Calculations on cubic LiCuTe (space group F-43m) with r2SCAN+rVV10 yield a formation energy per atom of -0.6 eV per atom.
Calculations on tetragonal PrCoSi (space group P4/nmm) with DFT-r2SCAN yield a volumetric mass density of 6.47 g cm⁻³, an energy relative to competing phases of -62 meV atom⁻¹ and a density of states at the Fermi level of 0.31 per eV per atom.
With DFT-HSE06, we obtain for tetragonal Pb31VSe32 (space group I4/mmm) a computed Eg of 0.6 eV.
With the study of doping limits (r2SCAN, against HSE06's band edges), we obtain for zincblende ZnTe a p-type doping limit above the VBM of -0.57 eV and an n-type Fermi-level pinning position below the conduction band edge of 0.37 eV.
Calculations on rhombohedral Mn2NiPtSb2 (space group R3m) with DFT-r2SCAN yield a maximum on-site magnetic moment of 4.00 μB, a μ0M of 0.86 T, a spin polarization ratio at the Fermi energy (absolute value) of 44 % and an energy change from FM to the most stable non-FM ordering of 129 meV per magnetic atom.
Calculations on the (1 0 1) surface plane of tetragonal LaBiSe (space group P4/nmm) with DFT-r2SCAN yield a surface energy per unit area of 0.5 J/m².
With DFT-r2SCAN, we obtain for cubic ZrTi16Fe15 (space group Fm-3m) a volume per atom of 14 Å3/atom.
With DFT-r2SCAN, we obtain for the (1 1 0) surface plane of Zn2SiO4-II a surface energy per unit area of 1.1 J/m².
In experiments on AlN (P63mc), the density is 3.3 g/cm³ (wurtzite, 298 K) and the cohesive energy is 5.8 eV per atom (wurtzite). Calculations on wurtzite AlN (space group P63mc) with DFT-r2SCAN yield a volumetric mass density of 3.27 g cm⁻³, an energy relative to competing phases of -1623 meV atom⁻¹ and an atomization energy per atom of 5.82 eV per atom.
Calculations on KLuMgSe3 (space group Cmcm) with an estimate of Ce³⁺'s light (r2SCAN+U ΔSCF and a learned potential's force constants) yield an estimated Ce³⁺ Stokes shift of 0.12 eV and an estimated FWHM of each of the two Ce³⁺ emission bands at room temperature of 132 meV.
Calculations on trigonal HgIn2Se3 (space group P3m1) with r2SCAN+rVV10 yield a volume per atom of 30 Å3/atom.
With DFT-HSE06, we obtain for α-KErW2O8 (remark: 4f levels left out) a computed Eg of 5.1 eV.
With DFT-r2SCAN, we obtain for the (110) surface of Ag3VO4 (space group I-42m) an adsorption energy of intact H2 (r²SCAN) of -0.15 eV.
Calculations on tetragonal PbPr2Se4 (space group I-42d) with r2SCAN+rVV10 (remark: 4f moments left out) yield a magnetic moment of 0.0 μB/atom.
Calculations on Hf2ZrAlN (space group Cmcm) with DFT-r2SCAN yield a volumetric mass density of 9.63 g cm⁻³, an energy relative to competing phases of 1 meV atom⁻¹, an atomization energy per atom of 6.46 eV per atom and a density of states at the Fermi level of 0.47 per eV per atom.
Calculations on TiMnBe4 (space group F-43m) with DFT-r2SCAN yield a volume per atom of 10 Å3/atom.